{"formula": "Fm-3m SrS (100)/Pnnm FeAs2 (101)", "xc": "r2SCAN+rVV10 with HSE06 band edges", "VBO (SrS − FeAs2) [eV]": -1.29, "CBO (SrS − FeAs2) [eV]": 0.802}
{"formula": "Fm-3m Xe(100) on I4/mmm Sr4As2O(001)", "xc": "r2SCAN+rVV10 with HSE06 band edges", "VBO (Xe − Sr4As2O) [eV]": -4.57, "CBO (Xe − Sr4As2O) [eV]": 0.652}
{"formula": "Fm-3m Xe (111)/F-43m ZnS (110)", "xc": "r2SCAN+rVV10 with HSE06 band edges", "VBO (Xe − ZnS) [eV]": -1.41, "CBO (Xe − ZnS) [eV]": 2.15}
{"formula": "Fm-3m SrS (100)/P-3m1 SrZn2As2 (10-11)", "xc": "r2SCAN+rVV10 with HSE06 band edges", "VBO (SrS − SrZn2As2) [eV]": -2.12, "CBO (SrS − SrZn2As2) [eV]": 0.207}
{"formula": "I-42d CuInTe2 (001)/C2/c Li3TaO4 (001)", "xc": "r2SCAN+rVV10 with HSE06 band edges", "VBO (CuInTe2 − Li3TaO4) [eV]": 3.64, "CBO (CuInTe2 − Li3TaO4) [eV]": -1.69}
{"formula": "F-43m AlAs(110) on Cm ScAl3N4(010) [wurtzite (11-20)]", "xc": "r2SCAN+rVV10 with HSE06 band edges", "VBO (AlAs − ScAl3N4) [eV]": 1.69, "CBO (AlAs − ScAl3N4) [eV]": -1.37}
{"formula": "P6_3mc GaN (10-10)/P-3m1 SrMg2N2 (0001)", "xc": "r2SCAN+rVV10 with HSE06 band edges", "VBO (GaN − SrMg2N2) [eV]": -0.910, "CBO (GaN − SrMg2N2) [eV]": -0.656}
{"formula": "P4_2/mnm ZnF2 (100)/Pca2_1 Bi2MoO6 (100)", "xc": "r2SCAN+rVV10 with HSE06 band edges", "VBO (ZnF2 − Bi2MoO6) [eV]": -1.65, "CBO (ZnF2 − Bi2MoO6) [eV]": 1.46}
{"formula": "R-3m RbHoS2 (10-14)/P-4m2 AlInP2 (100) [zincblende (110)]", "xc": "r2SCAN+rVV10 with HSE06 band edges", "remark": "4f levels left out", "VBO (RbHoS2 − AlInP2) [eV]": -0.774, "CBO (RbHoS2 − AlInP2) [eV]": 0.194}
{"formula": "Fm-3m RbF (100)/R-3m Ba2NF (10-14)", "xc": "r2SCAN+rVV10 with HSE06 band edges", "VBO (RbF − Ba2NF) [eV]": -5.49, "CBO (RbF − Ba2NF) [eV]": 0.415}
{"formula": "R3m BaTiO3 (11-20)/P-3m1 Cs2PtC2 (10-10)", "xc": "r2SCAN+rVV10 with HSE06 band edges", "VBO (BaTiO3 − Cs2PtC2) [eV]": -3.51, "CBO (BaTiO3 − Cs2PtC2) [eV]": -1.36}
{"formula": "P4/nmm ThOSe (001)/Pm-3m BaSnO3 (100), coincidence cell 3", "xc": "r2SCAN+rVV10 with HSE06 band edges", "VBO (ThOSe − BaSnO3) [eV]": 1.73, "CBO (ThOSe − BaSnO3) [eV]": 0.453}